Computed values

amorphous oxide of Ga and Zn in the atomic ratio 5:1, O atom (bonded to 3 Ga; 3.53 Å from the defect) at interstitial H (charge +1; as a hydroxyl; nearest metals Ga at 2.3 Å, Ga at 2.4 Å, Ga at 2.5 Å, Ga at 2.5 Å and Ga at 3.1 Å) by DFT (r2SCAN) (remark: not checked against measurements; a learned potential made the glass; without the cell's charged background, about 0.2 eV higher per unit of positive charge; with the core hole its sign may differ) => O 1s binding energy shift without final-state effects, relative to the O average in the defect-free film 0.05 eV, change in the atom's initial-state O 1s binding energy on introducing the defect 0.32 eV
CHOH(a) → HCO(a) + H(a) on the Mo(111) facet by optB88-vdW//rev-vdW-DF2 (remark: the same calculation in rev-vdW-DF2 missed its lab check) => reaction barrier measured from the adsorbed reactant 0.43 eV
gas-phase ion-pair formation e⁻ + Cu(acac)(CO) → Cu(acac)⁻ + CO⁺ + e⁻, acac: acetylacetonato by r2SCAN-D4//ωB97X-D3(BJ) (remark: not checked against measurements) => reaction threshold energy from thermochemistry at 0 K 15.39 eV
gaseous Sc(MeCp)3, name: tris(methylcyclopentadienyl)scandium by ωB97M-V without VV10//ωB97X-D3(BJ) => molecular dipole moment 0.76 D
O vacancy with added H near the interface of SiO2 on 4H-SiC(11-20), 0.6 Å into the a-SiO2 from interface 1 by hybrid DFT (HSE06) (remark: one site in one model; the passivant doesn't stay bonded at the defect; this method missed its lab check) => C-13 A_iso for the atom with the most unpaired spin in the 0 charge state 104.3 MHz
amorphous InGaZnO4 cooled from the melt at 270 K/ps, In atom (bonded to 5 O; to 6 O without the defect; 3.95 Å from the defect) at an O vacancy holding two H (charge +2; as one H on metal and a hydroxyl; the missing O was bonded to 1 In, 1 Ga and 2 Zn; nearest metals Ga at 1.8 Å, Zn at 2.1 Å, In at 2.3 Å, Zn at 2.5 Å and Zn at 3.3 Å) by DFT (r2SCAN) (remark: not checked against measurements; a learned potential made the glass; without the cell's charged background, about 0.2 eV higher per unit of positive charge; with the core hole its sign may differ) => In 1s binding energy shift without final-state effects, relative to the In average in the defect-free film 0.13 eV, change in the atom's initial-state In 1s binding energy on introducing the defect 0.17 eV
4H-SiC [P63mc], interstitial Co atom, 4H polytype, charge 0, spin 1/2, about Cs symmetry, nucleus: C with 4 Si at 1.88 to 1.89 Å, 4.76 Å from the atom with the most spin, mean of 2 alike by hybrid DFT (HSE06) (remark: this charge is never the stable one) => isotropic ¹³C hyperfine coupling constant 4.63 MHz, ¹³C anisotropic hyperfine parameter b (A∥ = a + 2b) 0.96 MHz, net unpaired spin inside the atomic Voronoi polyhedron 0.007 electrons, s-orbital spin population in the atom's PAW sphere 0.001 electrons, PAW-sphere p spin population of the atom 0.004 electrons
clean Ru(0001) surface, reaction Hf(NEtMe)4 → C12H31HfN4* + H* (by C-H scission; Hf(NEtMe)4 = tetrakis(ethylmethylamido)hafnium) at a full inhibitor layer of butanethiol (bound by BuSH → C4H9S* + ½ H2; 5.7 per nm²), less one molecule per cell,, lateral cell area 1.57 nm², under 10 Pa of gas by transition-state theory on optB88-vdW//r2SCAN+rVV10 (remark: not checked against measurements; with estimated vibrations) => Arrhenius parameter Ea for the rate constant from the adsorbed state at 250 °C 1.88 eV, log10 k_fwd (k_fwd in s⁻¹, adsorbed reactant) at 250 °C -8.4, decadic logarithm of the reverse reaction rate constant, k in s⁻¹, at 250 °C 8.5, decadic logarithm of the reaction probability per incident molecule at 250 °C -20.2
a-Si3N4 surface bearing 4.3 NH2 groups and 4.3 NH groups per nm², reaction Ru(dmbd)(CO)3 → Ru(dmbd)(CO)2* + CO (Ru(dmbd)(CO)3 = tricarbonyl(2,3-dimethylbutadiene)ruthenium) at a full inhibitor layer of acetylacetone (enol) (bound by Hacac + NH2* → C5H7O2* + NH3; 3.4 per nm²), less one molecule per cell,, lateral cell area 1.16 nm², under 10 Pa of gas by transition-state theory on ωB97M-V//r2SCAN+rVV10 (remark: not checked against measurements; a higher saddle may lie on the way; a spectator ligand has slipped on or left its metal; from a constrained structure, not a true saddle; its edge-sharing tetrahedra may be unusually reactive; one patch of a glass that a learned potential made; the constraint may raise the top; the slab has a lower form; the true top may be higher; with estimated vibrations) => log10 k_fwd (k_fwd in s⁻¹, adsorbed reactant) at 250 °C -19.7
short-circuited W(110)/Hf0.5Zr0.5O2(001)/W(110) capacitor with a polar Pca2_1 film, 8 cation layers thick, ordered alloy, bcc W strained to match the film, abrupt interfaces, single domain, polarization relative to cubic fluorite, 1/6 extra O per outermost cation at the top interface, P pointing away from that interface by TASK on r2SCAN+rVV10 geometries (remark: not checked against measurements) => electric field across the film thickness (negative when opposing the polarisation) 1.7 MV/cm
porous OSG (SiCOH) network of composition Si27C18O45H54 with three Si atoms for every two methyl groups, reaction Si-CH3 + H2O → Si-OH + CH4 of one molecule with one Si-CH3 bond, for one representative 1.84 Å Si–C bond, attacked Si coordinated by 3 O and 1 C, leaving C by 3 H and 1 Si, at 111°, 111° and 111° to the breaking bond by rev-vdW-DF2 on r2SCAN+rVV10 geometries (remark: barely checked against measurements; the glass is a bond-switching model; probably about 0.2 eV too low, to judge by coupled cluster on molecules) => reaction barrier measured from the free molecule and the empty glass 1.84 eV, barrier height from the molecule's lowest-energy configuration adjacent to the bond 2.25 eV
substitutional Ge impurity at a lattice site 3.9 Å beneath the (100) surface of Pd by BEEF-vdW on rescaled rev-vdW-DF2 geometries (remark: the same calculation in rev-vdW-DF2 missed its lab check on pure metals) => E_f(Ge_Pd) with respect to solid Ge and Pd -1.64 eV